Simulation summary

Crystal; Symmetry; System; Method; Calculated band gap [eV]
Ti-Rh-Al compound TiRh2Al3; -; (110) thin film, about 8 Å thick (on the ordered crystal's own axes); PBEsol+DMFT; 0.00
hafnium tungsten arsenide (HfWAs2); Pmc21; -; MGGAC; 0.00
Ca-Pd-Au compound Ca2Pd2Au3; C2/m; (001) surface, 19.2 Å film; HSE06; 0.00
MgB2F8; C2/m; two-dimensional crystal, 1 layer; HSE12s; 11.31
CuAg5As2S8; C2; -; PBEsol; 0.15
Fe4IrAl5; -; (110) film, about 8 Å thick; HSE06; 0.00
Pd6AgZn2; Fmmm; (010) surface, 10.9 Å film; HSE06; 0.00
Ti2PBi; P63/mmc; (11-20) surface, 3.6 Å film; vdW-DF2; 0.00
Ba-In-Bi compound Ba3In2Bi4; -; (010) thin film, about 7 Å thick (on the ordered crystal's own axes), with Ga for the outermost In; HSE12s; 0.52
potassium sodium copper sulfide (K3NaCu4S4); C2/m; -; r2SCAN; 0.77
Zn4STeSe2; Pm; -; HLE17; 1.72
YZnRhGe2; I-4m2; -; r2SCAN+rVV10; 0.00